Calculated properties

## InGaZnO4 in a low-density amorphous state at 5.24 g/cm³, O atom (bonded to 2 In and 1 Ga at 1.83 to 2.11 Å), defect-free, melt-quenched sample 8
LAK on r2SCAN geometries results
remark: such values missed their lab check; a learned potential made the glass
¹⁷O quadrupole coupling constant (C_Q): 4.48 MHz